First-principles data

Bi$_{2}$Sc$_{2}$AlN$_{5}$ in R3m, rhombohedral was studied in PET-OMat-S (machine-learned potential), where its mean atomic volume equals 13.0 Å^3/atom.
NiAs-type BaO in P63/mmc was studied in PBEsol, where its mean atomic volume equals 19.9 Å^3/atom.
Li$_{2}$CrOBr$_{5}$ in Cm, monoclinic was studied in PBEsol, where its mean atomic volume equals 26.1 Å^3/atom.
Within PET-OMAD-S (machine-learned potential), GaAl5P3Bi3 in Pmm2 is found to have a mean atomic volume of 25.3 Å^3/atom.